Calculated properties

| compound | space group | system | method | remark | result |
|---|---|---|---|---|---|
| orthorhombic HfCoGe(210) surface | No. 62 | slab: large | r2SCAN | - | Ead of F using r²SCAN -2.103 eV |
| fluorite-type cobalt disilicide | No. 225 | isolated Cd solute atom | r2SCAN | - | solution energy of Cd 2.44 eV; enthalpy of dissolution per Cd atom at saturation 2.44 eV; ΔV per Cd atom 10.0 Å³; Cd–vacancy binding energy 1.08 eV |
| tetragonal ordered CdTe0.2S0.8 | No. 119 | - | HSE06 | - | formation energy from the elements -0.71 eV per atom |
| triclinic VCu3Si8P12 | No. 1 | - | r2SCAN | - | largest atom-resolved magnetic moment 2.13 μB; magnetization 0.00 T; energy advantage of parallel spin alignment over the best alternative arrangement -58 meV per magnetic atom |
| monoclinic Sc2GeO5 | No. 15 | - | DD-r2SCANH with spin-orbit coupling | - | theoretical bandgap energy 7.56 eV |
| tetragonal NiRh2 | No. 139 | - | r2SCAN | - | average energy of a set of vacancies 1.73 eV |
| triclinic Y8Al7CrO24 | No. 2 | - | r2SCAN0 | - | ρ_calc 5.49 g/cm3; formation energy with respect to competing phases 3 meV/atom |
| cubic WRu3 | No. 221 | ISPIN = 1 | r2SCAN | - | ρ_calc 14.36 g/cm3; E_coh 6.73 eV per atom; density of states at the Fermi level 0.858 per eV per atom |
| orthorhombic Ba24Sr11LuO36(011) surface | No. 47 | - | r2SCAN | - | E_surf 0.40 J/m^2 |
| monoclinic magnesium niobate | No. 14 | - | r2SCAN | - | bulk modulus B 155 GPa |
| orthorhombic Ti3HSiO | No. 63 | - | r2SCAN | - | ρ_calc 4.70 g/cm3; E_coh 5.37 eV per atom; density of states at the Fermi level 0.514 per eV per atom |
| CdC4N2H10Cl4F6 | C2/c | - | r2SCAN+rVV10 | - | formation energy from the elements -1.01 eV per atom |
| cubic Na3Ir4Ge4 | No. 217 | - | r2SCAN | - | formation energy from the elements -0.37 eV per atom |
| cubic Co2AlSi(331) surface | No. 225 | - | r2SCAN | - | work function φ 4.56 eV |
| orthorhombic CsDyBeTe3 | No. 63 | - | HSE06 | - | ρ_calc 5.32 g/cm3; formation energy with respect to competing phases 19 meV/atom |
| orthorhombic HfNiAu(001) surface | No. 62 | ISPIN = 1 | r2SCAN | - | work function φ 4.74 eV |
| tetragonal Co9Ge4B2 | No. 121 | - | RPBE | on (110) | RPBE electric double-layer capacitance 16.0 μF/cm²; RPBE potential of zero charge U_PZC -0.01 V |
| cubic Y3InO | No. 221 | face: (1 0 0) | r2SCAN | - | area fraction of {100} facets in the Wulff shape 37 % |
| orthorhombic ZrGa | No. 62 | - | r2SCAN | - | formation energy from the elements -0.72 eV per atom |
| Ag2ZnIn2S5 | Cm | - | r2SCAN | - | cell volume per atom 23.5 Å³/atom |
| orthorhombic Tl2Ag2GeTe4 | No. 72 | V_Ag (q = 0) defect, Ag-rich regime | r2SCAN+rVV10 | - | energy of formation 0.59 eV |
| hexagonal Li2Co3NbO8 | No. 186 | - | r2SCAN+rVV10 | - | theoretical bandgap energy 1.41 eV |
| PdAg | P4/nmm | - | r2SCAN | - | formation energy from the elements -0.05 eV per atom |
| orthorhombic ZrCoP(210) surface | No. 62 | ISPIN = 1 | r2SCAN+rVV10 | - | work function φ 4.01 eV |